Simulation summary

* KLiPu2O4 (Cmcm): r²SCAN+U magnetization M 1.25 μB per atom
* ZnBeSe2 (Cm): HSE06 calculated smallest direct gap 3.50 eV, calculated band gap with SOC 3.41 eV
* Ca3MgPd4 (P4/mmm): r2SCAN G 24.8 GPa, modulus of elasticity 66.3 GPa, Poisson's ratio ν 0.34, D_calc 5.91 g/cc, inverse volume compressibility 67.1 GPa, universal elastic anisotropy (AU) 0.50
* FeTa3(PO4)6 (R3): r²SCAN+U second-order elastic constant C15 -2.0 GPa
* Ag2MgTeS4 (Imma): r2SCAN sulfur 3p band centre (filled states only, Fermi level at zero) -3.29 eV
* LaUO2Cl2 (P4mm): r²SCAN+U effective mass of electrons 1.30 m₀
* KPrPdO3 (C2/m): r2SCAN ratio of bulk to shear moduli (K/G) 1.78, longitudinal sound velocity vL 4.92 km/s, shear-wave speed cs 2.79 km/s, mean acoustic wave velocity 3.10 km/s, T_Debye 368 K, minimum lattice thermal conductivity κ_min 0.93 W/(m·K)
* FeScF6 (R-3): r²SCAN+U band-gap shift per unit pressure -90.7 meV/GPa, calculated band-gap deformation potential dE_g/d ln V 1.07 eV, calculated volume deformation potential of the minimum direct band gap 1.07 eV, slope of ln(magnetic moment) vs. ln(volume) 0.00, inverse volume compressibility 11.8 GPa